Calculated properties

1. AlIn₂As₂Sb (Cm, monoclinic): TASK (remark: doubtful) hole mass (harmonic mean over directions) 0.168 m_e
2. Nb₃CN₂ (P6̄m2, hexagonal), O_N center (site 2 of 3), 1 of 16 replaced: DFT-r2SCAN lattice constant a 2.985 Å, lattice constant c 17.23 Å, mean distance from the doped site to its 6 nearest neighbours 2.274 Å, change in volume per atom 0.098 %